First-principles data

At the r2SCAN level, Ni₉Al₂Sn [P4/mmm, #123] shows a theoretical band gap of 0.0 eV.
According to HSE06, KPtPaTe₃ [Cmcm, #63] has a theoretical band gap of 0.9 eV.
According to r2SCAN, Sr₂MgGa₃Ge₄ [P4̄m2, #115] has a theoretical band gap of 0.0 eV.
According to r2SCAN, Ba₃In₈Ge₃ [Immm, #71] has a theoretical band gap of 0.0 eV.
At the r2SCAN level, Ba₂MgAl [Cmcm, #63] shows a theoretical band gap of 0.0 eV.
At the r2SCAN level, EuGaGe [P6₃/mmc, #194] shows a theoretical band gap of 0.0 eV.
At the HSE06 level, Li₄FeZrO₆ [C2, #5] shows a theoretical band gap of 1.6 eV.
According to HSE06, BiCmI₆ [C2, #5] has a theoretical band gap of 3.4 eV.
At the HSE06 level, C₄H₁₃NO₆P₂Zn [P1̄, #2] shows a theoretical band gap of 6.9 eV.
At the HSE06 level, Ba3ZnGe2O8 [P-3m1] shows a theoretical band gap of 5.2 eV.
According to HSE06, Cs₂KMg₂Br₇ [I4/mmm, #139] has a theoretical band gap of 4.5 eV.
At the HSE06 level, BiInTe₃ [P2₁/m, #11] shows a theoretical band gap of 0.7 eV.
According to HSE06, silver trifluoride (AgF₃) [Im3̄, #204] has a theoretical band gap of 2.0 eV.
According to HSE06, SrGaNbO₅ [C2/c, #15] has a theoretical band gap of 4.6 eV.
At the r2SCAN+U level, olivine LiFeAsO4 [Pnma] shows a theoretical band gap of 2.1 eV.
According to HSE06, KC₆HO₄Cl₂·2H₂O [P2₁/c, #14] has a theoretical band gap of 2.2 eV.